Computed values

Calculations on a surface Co atom (bonded to 7 Si, and to Br of the adsorbate; 0.5 Å below the adsorbate-free surface's top heavy atom; one of 2 alike) beside reacted Br2 (split into 2 × Br (on Co and Si)) on bare CoSi₂(111) slab whose topmost trilayer is Si–Co–Si (0.91 nm⁻² coverage) with PBEsol ΔSCF on r2SCAN+rVV10 geometries (remark: its lab check passed, but had no case like this; other products may be lower) yield a XPS chemical shift of Co 2p3/2 from the substrate component of -0.29 eV.